Calculations on the gas-phase reaction HN(CH3)2 + cyclo[CH2SiH2CH2SiH2] → CH3N(CH3)SiH2CH2SiH2CH3 (second reactant: a molecular model of a carbosilane ring of two Si; surface modeled: a low-k organosilicate) with ωB97X-D3(BJ) yield a Hirshfeld charge of the reaction-site Si atom in the product of 0.35 e.
With ωB97X-D3(BJ), we obtain for the gas-phase reaction H2O + cyclo[OSiH2OSiH2] → HOSiH2OSiH2OH (second reactant: a molecular model of a siloxane ring of two Si; surface modeled: silica) a Hirshfeld charge of the reaction-site Si atom in the product of 0.47 e.